* dissociation of adsorbed CH₃N(CH)CH₂CN(CH₂)CH₃ into adsorbed CH₃N(CH)CH₂CN(CH)CH₃ and H on Co(0001): RPBE//rev-vdW-DF2 (remark: the program warned about an electronic state) intrinsic activation energy of the surface step, from the adsorbed reactant 0.46 eV
* Mo(NH)Cl₂* dissociation to MoCl₂* + NH* on β-Mo₂N(001) (Mo/N termination): r2SCAN+rVV10//rev-vdW-DF2 (remark: the same calculation in rev-vdW-DF2 missed its lab check) intrinsic activation energy of the surface step, from the adsorbed reactant 1.04 eV
* the reaction HN(CH3)2* → N(CH3)2* + H* on Ir(111): rev-vdW-DF2 (remark: this method missed its lab check) intrinsic activation energy of the surface step, from the adsorbed reactant 1.09 eV, transition-state energy referenced to the vapor-phase reactant -0.47 eV
* SiF₄* → SiF₃* + F* on the Si-terminated NiSi₂(111) surface: RPBE//rev-vdW-DF2 intrinsic activation energy of the surface step, from the adsorbed reactant 1.26 eV, transition-state energy referenced to the vapor-phase reactant 1.34 eV
* dissociation step *CH₂C(C)CH → *CH₂CCH + *C on the (10-11) facet of Ru: RPBE//rev-vdW-DF2 intrinsic activation energy of the surface step, from the adsorbed reactant 1.14 eV
* dissociation of adsorbed CHNH₂ into adsorbed CNH₂ and H on Rh(111): rev-vdW-DF2 (remark: this method missed its lab check) intrinsic activation energy of the surface step, from the adsorbed reactant 0.44 eV
* Mo(111): SiH₂SiH₂* → 2 SiH₂*: RPBE//rev-vdW-DF2 (remark: the barrier may be too low, as DFT didn't follow the whole path; the saddle is mainly another motion than the bond's breaking) intrinsic activation energy of the surface step, from the adsorbed reactant 0.70 eV
* splitting of the cyclic adsorbate CH₂CH₂CHCHCH into adsorbed CpH and one hydrogen adatom on the aluminum-terminated (110) facet of Al₃Ta: r2SCAN+rVV10//rev-vdW-DF2 (remark: the same calculation in rev-vdW-DF2 missed its lab check) intrinsic activation energy of the surface step, from the adsorbed reactant 1.33 eV
* dissociation of SiI₂N(C(CH₃)(NCH₃))(CH₃)* into SiIN(C(CH₃)(NCH₃))(CH₃)* and I* on Si-terminated CoSi₂(111): RPBE//rev-vdW-DF2 intrinsic activation energy of the surface step, from the adsorbed reactant 0.20 eV
* reaction Me-amd* → CH3NC(CH3)NCH2* + H* on Al/Rh-terminated RhAl(110), Me-amd: N,N'-dimethylacetamidinate: rev-vdW-DF2 (remark: this method missed its lab check) intrinsic activation energy of the surface step, from the adsorbed reactant 0.69 eV
* CH₃NC(CH₃)(O)O(a) → CH₃C(O)O(a) + CH₃N(a) on the copper (111) surface: r2SCAN+rVV10//rev-vdW-DF2 (remark: the same calculation in rev-vdW-DF2 missed its lab check) intrinsic activation energy of the surface step, from the adsorbed reactant 0.47 eV
* the reaction Al(N(CH3)2)2(Me-amd)* → Al(N(CH3)2)2* + Me-amd* on Al-terminated RuAl(100), Me-amd: N,N'-dimethylacetamidinate: RPBE//rev-vdW-DF2 (remark: the saddle is mainly another motion than the bond's breaking) intrinsic activation energy of the surface step, from the adsorbed reactant 0.60 eV, transition-state energy referenced to the vapor-phase reactant -0.06 eV